- YAl2 in I41/amd, No. 141: r²SCAN density of states within about 0.4 eV of the Fermi level 0.486 states/eV per atom
- BaAg3In4 in P4/mmm: GGA-PBEsol density of states within about 0.4 eV of the Fermi level 0.430 states/eV per atom